r2SCAN run on MgZn2As2 (P-3m1) finished: electron Fröhlich coupling constant = 0.422, electron polaron binding energy = 13 meV, electron polaron mass = 0.20 m0, dimensionless Fröhlich hole–phonon coupling constant = 0.744, hole polaron binding energy = 23 meV, hole-polaron mass m_pol = 0.93 m0